Q: What does r2SCAN+rVV10 give for substitutional Ir on the Cd site (IrCd) in hexagonal cadmium selenide (remark: the spin is unsure)?
A: The number of unpaired spins in charge state +2 is 1, the number of unpaired spins in charge state 0 is 3, the on-site magnetic moment of Ir in the +2 charge state, integrated over the PAW sphere is 0.51 μ_B and the on-site magnetic moment of Ir in the 0 charge state, integrated over the PAW sphere is 1.77 μ_B.